Calculated properties

We ran PET-OMat-S (machine-learned potential) on LaFeMnSi2 in F222 and found that its volume is 16.8 Å³ per atom.
We ran PET-OMAD-S+D3(BJ) (machine-learned potential) on BaPb2V6O18 in C2 (+3% shear strain between [001] and [010]) (remark: without LO-TO splitting) and found that its highest zone-center phonon is 962 cm⁻¹.
We ran WC on Sr3CaBr8 in I4/mmm (remark: without LO-TO splitting) and found that its highest zone-center phonon is 168 cm⁻¹.
We ran r2SCAN on AgCuGa2Te3S in Cm and found that its volume is 26.4 Å³ per atom.
We ran PET-OMAD-S (machine-learned potential) on SrCu2O2 in I41/amd (+1.5% biaxial strain in the (001) plane, other dimensions held) and found that its energy relative to the unstrained cell is 2.632 meV/atom and its mean in-plane stress, positive in tension is 1.914 GPa.
When TiAlSi in Cmcm is calculated with r2SCAN+SOC, the formation energy is -0.51 eV per atom.
When IGZO (InGaZnO4) in R3m (-1% biaxial strain in the (0001) plane) is calculated with HSE06, the theoretical smallest direct gap is 2.969 eV. Measurements on unstrained InGaZnO4 (R-3m) find a band gap of 3.5 eV (single crystal).
When La2CuAu in R-3m (on the lattice of La2PtAu) is calculated with r2SCAN+SOC, the density of states within about 0.2 eV of the Fermi level is 1.539 states/eV per atom and the mean Fermi velocity is 1.803 10⁵ m/s.
We ran r2SCAN on CsNa2RhCl6 in R-3 (at 8 GPa) and found that its change in volume is -28.50 %.
We ran r2SCAN+SOC on KRbLaYTe4 in P2/m (-1.6% biaxial strain in the (001) plane) and found that its theoretical smallest direct gap is 1.469 eV.
We ran PET-OMat-S (machine-learned potential) on GeSiC in P3m1 (at 12 GPa) (remark: without LO-TO splitting) and found that its highest zone-center phonon is 782 cm⁻¹.
When NbWTe4 in P2/m is calculated with rVV10, the density of states within about 0.2 eV of the Fermi level is 0.598 states/eV per atom, the shear modulus (Hill average) is 24.35 GPa, the Young's modulus (Hill average) is 59.87 GPa and the Poisson's ratio (Hill average) is 0.230.
We ran LDA on RbO2Cl in Cmcm and found that its mean electronic relative permittivity is 2.613 and its long-wavelength refractive index (mean over directions) is 1.617.
We ran HSE06 on KGaGeSe4 in I-4 and found that its electron effective mass is 0.39 electron masses.
When manganese disilicide (MnSi2) in P6422 (on the lattice of VSi2) is calculated with r2SCAN, the lowest optical phonon at the zone centre (negative if imaginary) is 141.1 cm⁻¹.
We ran r2SCAN on In2Ga2PSbAs2 in Pm (on the lattice of In2Al2PSbAs2) (remark: without LO-TO splitting) and found that its highest zone-center phonon is 315 cm⁻¹.